Task: estimate the r2SCAN result for ZrRuZn2 in Pmmn.
Answer: interband ε2 (0.5 eV) 46, interband ε2 (0.75 eV) 33, interband ε2 (1 eV) 19, interband ε2 (1.25 eV) 19, interband ε2 (1.5 eV) 21 and interband ε2 (2 eV) 26

Q: What does r2SCAN give for hexagonal Sr₅O(PO₄)₃ in P6₃/m, #176?
A: The distance to the next valence band of its spin is 0.00 eV.

Q: What does r2SCAN+U give for orthorhombic KPu₂F₁₁ in Ibam, #72?
A: The sizes of spin moments (with spin-orbit coupling, Pu) is 2.49 μB.

Task: estimate the r2SCAN result for L12 TaRh₃ in Pm3̄m, #221.
Answer: wavelength (dip in reflectance) 700 nm and reflectance (dip in reflectance) 52 %

Q: What does r2SCAN+U give for monoclinic Ag₃UI₂Cl₆ in C2/m, #12?
A: The volume is 30.5 Å³ per atom.

Q: What does r2SCAN give for orthorhombic RuCuZn₄ in Cmmm, #65?
A: The field gradient Vzz (Ru) is 7.42 ×10²¹ V/m², the field gradient's asymmetry (Ru) is 0.36, the quadrupole coupling size (Ru) is 82.5 MHz, the highest NQR line (Ru) is 24.2 MHz, the field gradient Vzz (Cu) is -8.15 ×10²¹ V/m² and the field gradient's asymmetry (Cu) is 0.08.

Task: estimate the r2SCAN result for orthorhombic FeTeSe in Pmn2₁, #31.
Answer: resistivity times mean free path along worst axis 58.0 ×10⁻¹⁶ Ω m²

Q: What does r2SCAN give for WRu2Zn in P4/mmm?
A: The states at Fermi level with spin-orbit coupling is 0.49 per eV per atom and the cohesive energy with spin-orbit coupling is 5.43 eV/atom.

Task: estimate the r2SCAN result for tetragonal Ti₂Co₅ZnB₂ in P4/mbm, #127.
Answer: formation energy -0.43 eV per atom

Task: estimate the r2SCAN result for cubic ScMgAuGa in F4̄3m, #216.
Answer: electrons per atom (filled shells, Sc 3d) 2.1, band centre from the Fermi level (filled shells, Sc 3d) -2.34 eV, electrons per atom (filled shells, Au 5d) 9.6, band centre from the Fermi level (filled shells, Au 5d) -5.27 eV, electrons per atom (filled shells, Ga 4s) 1.5 and band centre from the Fermi level (filled shells, Ga 4s) -6.63 eV

Task: estimate the r2SCAN result for orthorhombic Dy₅Ni₂In₄ in Pbam, #55.
Answer: volume 23.0 Å³ per atom

Q: What does r2SCAN give for tetragonal Li₂NpPuN₄ in I4̄m2, #119?
A: The hole mass (in the ab plane) is 0.34 m_e and the hole mass (along c) is 1.8 m_e.